formula  symmetry  case  functional  remark  result
amorphous SiO2 with 4.1 OH groups/nm²  -  N atom (in C6H20AlN3; bonded to H, 2 C and Al) of reacted Al(NMe2)3 (turned into C6H20AlN3 (with H2 from the slab, on O)), areal coverage of 0.69 per square nanometer  r²SCAN ΔSCF on r²SCAN+rVV10 geometries  not checked against measurements; one small patch, and a learned potential made the glass; the surface is metastable, as it has a lower form; other products may be lower  N 1s CLS (reference: N bonded to 2 C and Al in gas-phase Al(N(CH3)2)3) 3.28 eV; initial-state part of the N 1s shift (relative to N bonded to 2 C and Al in gaseous Al(NMe2)3) 3.60 eV; final-state (screening) part of the N 1s shift (relative to N bonded to 2 C and Al in gaseous Al(NMe2)3) -0.32 eV
β-Si3N4(0001) surface with 6.0 NH2 groups and 6.0 NH groups per nm²  -  etch step (*N)2(*NH)Si(SH) + H2O(g) → (*N)2Si(OH)(SH)···*NH2 (H2O adding across the Si-N back bond (to *NH)), 1.50 nm² surface cell  HSE06-D3(BJ)//r²SCAN+rVV10 with a CCSD(T) cluster correction  r2SCAN+rVV10 missed its lab check on barriers  E(TS) − E(adsorbed reactants) 2.03 eV; TS energy relative to isolated reactants 1.64 eV; reverse barrier 0.82 eV
diamond cubic Si  Fd-3m  interstitial Si, charge -1, spin 1/2, about C2v symmetry, nucleus: Si with 4 Si at 2.34 to 2.35 Å, 3.98 Å from the atom with the most spin, mean of 4 alike  HSE06  probably depends on the cell's size; sensitive to the k-mesh  net spin within the atom's Voronoi cell 0.010 electrons; local s-channel spin population (PAW-sphere projection) 0.004 electrons; spin-up minus spin-down p occupation in the atom's PAW sphere 0.001 electrons
gas-phase ion-pair formation e⁻ + Ta(NEt2)2 → Ta(NEt2)⁻ + NEt2⁺ (rearranged) + e⁻  -  -  r²SCAN-D4//ωB97X-D3(BJ)  not checked against measurements  thermodynamic threshold (T = 0 K) 8.89 eV
reaction Si2Cl6* → SiCl2SiCl3* + Cl* on Si-terminated CoSi2(111) precovered with 2.0 Co(Cp) per nm²  -  surface cell area 1.49 nm²  rev-vdW-DF2  not checked against measurements  energy of reaction with all species adsorbed separately -1.61 eV
isolated Ru atom on unsupported graphene with a divacancy whose rim has 4 C sites occupied by N  -  -  HSE06+rVV10 on r²SCAN+rVV10 geometries  the same calculation in r2SCAN+rVV10 missed its lab check  E_ads at the most favorable site, referenced to the isolated atom, positive for binding 6.92 eV; penetration transition-state energy vs. free atom -6.96 eV; energy change from an adatom on the pristine sheet to the most stable site -5.56 eV; energy at the top of the pass-through path measured from the adatom state on the pristine monolayer -5.60 eV
SiHCl* → SiCl* + H* on Si-terminated TiSi(210) (b < c < a)  -  -  harmonic transition-state theory on optB88-vdW//rev-vdW-DF2  the same calculation in rev-vdW-DF2 missed its lab check on barriers  log10 of the forward rate coefficient in s⁻¹ at 200 °C 6.2; log10 of the forward rate coefficient in s⁻¹ at 300 °C 7.5; log10 of the forward rate coefficient in s⁻¹ at 400 °C 8.4; log10(k_rev/s⁻¹) at 300 °C, per site at unit coverages 9.2
monoclinic (P21/c) ZrO2 with Ce on 6.25% of the cation sites  -  clamped to the polar phase's (001) plane at 0% biaxial strain, in its own lowest orientation, one quasi-random Zr30Ce2O64 cell  r2SCAN  not checked against measurements  theoretical energy gap (counting any defect levels) 2.51 eV
OH-covered (0001) face of α-Al2O3 bearing 15.3 bridging OH groups per square nanometre  -  ordered monolayer of the aminosilane C15H35NSi (O-H* + R-SiMe2(NMe2) → O-SiMe2R* + HNMe2, R = undecyl)  BEEF-vdW on rev-vdW-DF2 geometries  this kind of calculation missed its lab check  optimal packing density among 2.04, 2.56 and 3.41 (lowest energy per molecule) 2.56 molecules/nm²
gaseous SbCl2(SMe)  -  name: dichloro(methanethiolato)antimony  CCSD(T)//ωB97X-D3(BJ)  not checked against measurements  VIE 9.53 eV; adiabatic ionization potential 9.06 eV; vertical EA 0.33 eV; adiabatic EA 1.66 eV; E(neutral) − E(anion) at the anion's equilibrium geometry 2.98 eV
the reaction Al(C2H5)I* → AlI* + C2H5* on Al-terminated Al3Ti(110)  -  -  rev-vdW-DF2  this method missed its lab check; the top lies below the separated reactants or products  transition-state energy relative to the adsorbed reactant 0.43 eV
polar Pca2₁ Hf0.5Zr0.5O2 containing Ca on 6.25% of cation sites together with compensating O-site vacancies on 3.12% of O sites  -  single-domain (111) epitaxial film at +2% in-plane biaxial strain, single Hf15Zr15Ca2O62 SQS, 1 ∥ long axis, 3 ∥ polarization defined relative to the fluorite phase  r²SCAN+rVV10  not checked against measurements  C11 286 GPa; C22 362 GPa; C33 369 GPa; C23 118 GPa; C13 88 GPa; C12 114 GPa
Si dangling bond (backed by one Ge, one O and one Si) near the interface of HfO2/SiO2 on Si0.75Ge0.25(001) strained to Si  -  0.6 Å into the Si0.75Ge0.25 from interface 1, the upper (001) face of Si0.75Ge0.25 against SiO2, total charge +1, reaction: Si-H + H on an anion → bare Si + H2  HISS + transition-state theory with a kT/h prefactor  one path at one site in one model; the reactants have a lower arrangement; the same calculation in HSE06 missed its lab check  log10 of the ZPE-corrected forward rate constant in s⁻¹ at 125 °C 10.1; log10 of the ZPE-corrected forward rate constant in s⁻¹ at 400 °C 11.5
third transition state in the aqueous cleavage of the Si-O bond of Si(OSi(OH)3)(OH)2-OSi(OH)3 (a cluster model of SiO2) by HF2⁻  -  3 further explicit waters, etchant at 1 mol/L, associative path; at this point: Si-O breaks  ωB97M-V/SMD//B3LYP-D4  -  Si(central)–O(leaving) Wiberg index 0.19; IAO atomic charge at the Si centre 1.96 e; partial charge on the leaving oxygen from intrinsic atomic orbital analysis -0.88 e
a free-standing (111) film of 5 cation layers cut from monoclinic (P21/c) HfO2  -  with 1 × (3 O replaced by 2 N) on each face per 49 Å² cell  r²SCAN+rVV10  not checked against measurements  surface energy γ (mean of both faces, relative to the crystal and free NH3 and H2O at 0 K) 3.55 J/m^2; E − E_ref (ref.: bulk monoclinic P21/c with isolated NH3 and H2O at 0 K) 1077.1 meV per cation; E_sub per 2 N replacing 3 O (bare film reference, NH3 source, H2O by-product, negative if favorable) 5.525 eV; absolute vacuum-level difference between the two surfaces 0.00 eV; ΔIP vs. bare film (bulk VBM reference, mean of both surfaces) -0.72 eV
wurtzite ZnO  -  Li interstitial migration, path: the lowest for long-range travel along one line, charge +1  HSE06  not checked against measurements  migration barrier 0.62 eV